{"formula": "GePbN₂O", "sg": "#8", "xc": "PBEsol", "CBM effective mass [m0]": 0.30}
{"formula": "Cs₄BeBi₂", "sg": "#166", "xc": "PBEsol", "elastic stiffness constant C13 [GPa]": 4.83, "elastic stiffness constant C33 [GPa]": 26.94, "elastic stiffness constant C44 [GPa]": 3.23, "polycrystalline Poisson's ratio ν (Hill average)": 0.318, "longitudinal sound velocity vl (polycrystalline) [km s⁻¹]": 1.921, "polycrystalline transverse sound velocity [km s⁻¹]": 0.992}
{"formula": "Mg2GaBiO6", "sg": "R3", "xc": "r2SCAN", "enthalpy of formation [eV atom⁻¹]": -2.0}
{"formula": "CaLu2SnO6", "sg": "R3", "xc": "r2SCAN+D3(BJ)", "remark": "without LO-TO splitting", "highest Γ-point phonon frequency [cm-1]": 624}
{"formula": "Na₂Cu₂ZrTe₄", "sg": "#12", "xc": "PBEsol", "enthalpy of formation [eV atom⁻¹]": -0.6}
{"formula": "Al3B2As5", "sg": "R3m", "case": "-1.2% biaxial strain in the (10-10) plane", "xc": "LAK", "calculated energy band gap [eV]": 0.9}
{"formula": "NiAlP", "sg": "#216", "xc": "HISS", "lowest optical phonon frequency at Γ (imaginary shown as negative) [cm-1]": 277.3}
{"formula": "NaCd₂GaSe₄", "sg": "#82", "xc": "r2SCAN", "static relative permittivity": 9}
{"formula": "Zr₃SiC", "sg": "#221", "xc": "PBEsol", "mass density [g/cm^3]": 5.982, "mean nearest-neighbour (NN) spacing [Å]": 2.400, "lattice parameter a [Å]": 4.433, "mean distance d_avg of the 2 nearest atoms from the Zr site [Å]": 2.216}
{"formula": "Hf₂ZrTeS₄Se", "sg": "#8", "xc": "HSE06+D3(BJ)", "excess enthalpy over a mechanical mixture of Cm Hf₂ZrS₅Se and Cm Hf₂ZrTe₅Se [meV per atom]": 10.46}
{"formula": "CuSc₂O", "sg": "#160", "case": "-3% biaxial strain in the (0001) plane", "xc": "SevenNet-0 (machine-learned potential)", "elastic strain energy [meV per atom]": 16.98, "average in-plane stress (tensile positive) [GPa]": -7.327}
{"formula": "CsZn₄P₃", "sg": "#123", "case": "+1.2% uniaxial strain along [001]", "xc": "HSEsol", "calculated Eg (direct) [eV]": 0.868}